Calculated properties

1. tetragonal TiPbO3, +2.4% equibiaxial strain in (001): DFT (PBEsol) energy relative to the unstrained cell 6.756 meV/atom
2. ordered Sc0.5Ga0.5N (P3m1): DFT (PBEsol) lowest optical phonon at the zone centre (negative if imaginary) 145.9 cm⁻¹, mean lattice thermal conductivity at 300 K 46.92 W/(m K), lattice thermal conductivity across the c axis at 300 K 51.81 W/(m K), lattice thermal conductivity along the c axis at 300 K 37.13 W/(m K), mean lattice thermal conductivity at 300 K with a single isotope of each element 48.27 W/(m K)
3. ordered RuGe0.5Si0.5 (P4/mmm): DFT (PBE) (remark: without LO-TO splitting) highest zone-center phonon 392 cm-1
4. ordered AgBr0.75Cl0.25 (Pm-3m): DFT (PBEsol) transverse speed of sound in a polycrystal 1.225 km/s, elastic Debye temperature 147.1 K